Calculated properties

Calculations on ScMoV4 (F-43m) with LDA yield a formation energy of 0.11 eV per atom. With LDA, we obtain for ordered Mg0.2Cd0.8O (I4/m) (remark: doubtful: it includes the strain energy of another functional's geometry) a formation energy of -1.61 eV per atom.